According to HSE06 (partly with r2SCAN force constants) + T-matrix and Boltzmann transport, Sr on Ge's site in diamond-cubic Ge (Fd-3m) (charge -2, Sr relaxed off the site, like an interstitial beside a vacancy, no free-carrier scattering, 1e20 defects/cm³) (remark: the same calculation in r2SCAN missed its lab check on dopants that give free carriers; from a small supercell, whose images affect the defect strongly; rough, as an atom is too loosely held to be harmonic) has an average defect scattering rate of 0.5 THz phonons from the force-constant difference alone of 0.91 ns⁻¹, an average defect scattering rate of 1 THz phonons from the force-constant difference alone of 8.8 ns⁻¹, an average defect scattering rate of 1.5 THz phonons from the force-constant difference alone of 64 ns⁻¹, an average defect scattering rate of 2 THz phonons from the force-constant difference alone of 140 ns⁻¹, an average defect scattering rate of 3 THz phonons from the force-constant difference alone of 110 ns⁻¹ and an average defect scattering rate of 4 THz phonons from the force-constant difference alone of 54 ns⁻¹.
At the PBEsol on HSE06 geometries level, the Hf_Zr–Ti_Zr center in m-zirconium(IV) oxide (charge -1, spin 1/2, about C1 symmetry, nucleus: Zr with 7 O at 2.06 to 2.29 Å, 3.43 Å from the atom with the most spin) (remark: hardly checked against measurements for such a metal; the isotropic part is numerically unsure by about 3 MHz; the isotropic part lacks core polarization) shows a ⁹¹Zr Fermi contact term A_iso of -5.20 MHz.